an O vacancy near the interface of amorphous SiO2 on β-Ga2O3(-201), 1.0 Å into the β-Ga2O3 from interface 1, at a site bonded to 3 Ga by DFT-HSE06 (remark: one site in one model; this method missed its lab check) -> Fermi-contact term A_iso for Ga-69, atom of highest spin density, q = +1 1912.9 MHz
H-decorated V_N near the interface between Al2SiO5 and GaN(0001), d = 1.5 Å into GaN, interface 1: Ga-polar GaN(0001)/Al2SiO5 by DFT-HSE06 (remark: one site in one model; the passivant doesn't stay bonded at the defect; this method missed its lab check) -> Fermi-contact term A_iso for Ga-69, atom of highest spin density, q = +1 2495.6 MHz